Simulation summary

Within r²SCAN+rVV10, KSb2F7 (P21/c) is found to have a 44 component of the elastic stiffness tensor in Voigt notation of 14.6 GPa, a 55 component of the elastic stiffness tensor in Voigt notation of 14.5 GPa, a 66 component of the elastic stiffness tensor in Voigt notation of 7.3 GPa, a 15 component of the elastic stiffness tensor in Voigt notation of -1.8 GPa, a 25 component of the elastic stiffness tensor in Voigt notation of 4.1 GPa and a 35 component of the elastic stiffness tensor in Voigt notation of -1.0 GPa. TiO (P1) was studied in r²SCAN+U, where its 44 component of the elastic stiffness tensor in Voigt notation equals 120 GPa, its 55 component of the elastic stiffness tensor in Voigt notation equals 125 GPa, its 66 component of the elastic stiffness tensor in Voigt notation equals 115 GPa, its 14 component of the elastic stiffness tensor in Voigt notation equals -4.2 GPa, its 15 component of the elastic stiffness tensor in Voigt notation equals -8.2 GPa and its 16 component of the elastic stiffness tensor in Voigt notation equals 15.5 GPa. Within DFT (r2SCAN), AuMg2BaSi (I4mm) is found to have a 11 component of the elastic stiffness tensor in Voigt notation of 100 GPa, a 12 component of the elastic stiffness tensor in Voigt notation of 22.8 GPa, a 13 component of the elastic stiffness tensor in Voigt notation of 40.3 GPa, a 33 component of the elastic stiffness tensor in Voigt notation of 81.1 GPa, a 44 component of the elastic stiffness tensor in Voigt notation of 33.8 GPa and a 66 component of the elastic stiffness tensor in Voigt notation of 29.3 GPa. Within r²SCAN+U+rVV10, Ti2CsCl7 (P2/c) is found to have a 46 component of the elastic stiffness tensor in Voigt notation of -2.3 GPa. Within DFT (r2SCAN), CaLa2F8 (C2/m) is found to have a 46 component of the elastic stiffness tensor in Voigt notation of 4.4 GPa. Within DFT (r2SCAN), La8Ir3Pt2 (P-1) is found to have a 24 component of the elastic stiffness tensor in Voigt notation of -3.9 GPa, a 25 component of the elastic stiffness tensor in Voigt notation of -3.4 GPa, a 26 component of the elastic stiffness tensor in Voigt notation of -17.0 GPa, a 34 component of the elastic stiffness tensor in Voigt notation of -1.9 GPa, a 35 component of the elastic stiffness tensor in Voigt notation of 1.2 GPa and a 36 component of the elastic stiffness tensor in Voigt notation of -5.9 GPa. Within r²SCAN+rVV10, Ga2CaTe4 (I-4) is found to have a 11 component of the elastic stiffness tensor in Voigt notation of 59.1 GPa, a 12 component of the elastic stiffness tensor in Voigt notation of 18.2 GPa, a 13 component of the elastic stiffness tensor in Voigt notation of 18.9 GPa, a 33 component of the elastic stiffness tensor in Voigt notation of 20.1 GPa, a 44 component of the elastic stiffness tensor in Voigt notation of 13.8 GPa and a 66 component of the elastic stiffness tensor in Voigt notation of 7.7 GPa. Ru3W (Imm2) was studied in DFT (r2SCAN), where its 11 component of the elastic stiffness tensor in Voigt notation equals 544 GPa, its 12 component of the elastic stiffness tensor in Voigt notation equals 206 GPa, its 13 component of the elastic stiffness tensor in Voigt notation equals 227 GPa, its 22 component of the elastic stiffness tensor in Voigt notation equals 629 GPa, its 23 component of the elastic stiffness tensor in Voigt notation equals 195 GPa and its 33 component of the elastic stiffness tensor in Voigt notation equals 562 GPa. K2Co(SeO4)2·6H2O (P21/c) was studied in r²SCAN+U, where its 44 component of the elastic stiffness tensor in Voigt notation equals 9.7 GPa, its 55 component of the elastic stiffness tensor in Voigt notation equals 15.4 GPa, its 66 component of the elastic stiffness tensor in Voigt notation equals 8.2 GPa, its 15 component of the elastic stiffness tensor in Voigt notation equals -4.2 GPa, its 25 component of the elastic stiffness tensor in Voigt notation equals 0.5 GPa and its 35 component of the elastic stiffness tensor in Voigt notation equals -1.5 GPa. InCl (Cmcm) was studied in r²SCAN+rVV10, where its 44 component of the elastic stiffness tensor in Voigt notation equals 13.1 GPa, its 55 component of the elastic stiffness tensor in Voigt notation equals 18.4 GPa and its 66 component of the elastic stiffness tensor in Voigt notation equals 8.0 GPa. Within DFT (r2SCAN), Mo2Ba5N7 (P-1) is found to have a 44 component of the elastic stiffness tensor in Voigt notation of 30.8 GPa, a 55 component of the elastic stiffness tensor in Voigt notation of 20.9 GPa, a 66 component of the elastic stiffness tensor in Voigt notation of 30.9 GPa, a 14 component of the elastic stiffness tensor in Voigt notation of 3.8 GPa, a 15 component of the elastic stiffness tensor in Voigt notation of 7.2 GPa and a 16 component of the elastic stiffness tensor in Voigt notation of -3.3 GPa. Within r²SCAN+rVV10, ZrK2Te3 (P21/c) is found to have a 46 component of the elastic stiffness tensor in Voigt notation of -1.2 GPa. Within r²SCAN+rVV10, Pd4Ba3Sb4 (Pmmm) is found to have a 44 component of the elastic stiffness tensor in Voigt notation of 21.5 GPa, a 55 component of the elastic stiffness tensor in Voigt notation of 32.8 GPa and a 66 component of the elastic stiffness tensor in Voigt notation of 31.0 GPa. Within r²SCAN+rVV10, CuBaS3 (P21) is found to have a 11 component of the elastic stiffness tensor in Voigt notation of 80.0 GPa, a 12 component of the elastic stiffness tensor in Voigt notation of 24.2 GPa, a 13 component of the elastic stiffness tensor in Voigt notation of 41.4 GPa, a 22 component of the elastic stiffness tensor in Voigt notation of 69.8 GPa, a 23 component of the elastic stiffness tensor in Voigt notation of 40.8 GPa and a 33 component of the elastic stiffness tensor in Voigt notation of 64.3 GPa. Within DFT (r2SCAN), SnAu4 (C2/m) is found to have a 11 component of the elastic stiffness tensor in Voigt notation of 159 GPa, a 12 component of the elastic stiffness tensor in Voigt notation of 113 GPa, a 13 component of the elastic stiffness tensor in Voigt notation of 100 GPa, a 22 component of the elastic stiffness tensor in Voigt notation of 139 GPa, a 23 component of the elastic stiffness tensor in Voigt notation of 121 GPa and a 33 component of the elastic stiffness tensor in Voigt notation of 116 GPa. Sn2Pd4MgY (R-3m) was studied in DFT (r2SCAN), where its 11 component of the elastic stiffness tensor in Voigt notation equals 189 GPa, its 12 component of the elastic stiffness tensor in Voigt notation equals 95.0 GPa, its 13 component of the elastic stiffness tensor in Voigt notation equals 89.8 GPa, its 33 component of the elastic stiffness tensor in Voigt notation equals 126 GPa, its 44 component of the elastic stiffness tensor in Voigt notation equals 33.5 GPa and its 14 component of the elastic stiffness tensor in Voigt notation equals -15.6 GPa.